r2SCAN+D3(BJ) predicts that trigonal Sc3GaCN (P-3m1) has a DOS near EF (about ±0.4 eV) of 0.536 states/eV per atom.